Calculated properties

HfO2 (hafnium dioxide) in No. 29, O vacancy, on the O site with 4 Hf neighbours at a mean 2.18 Å, net spin 1 μB at charge -1 and 0 μB at charge -2 | HISS (remark: this method missed its lab check) | transition level above valence band (-1/-2): 6.28 eV | transition level below conduction band (-1/-2): 0.69 eV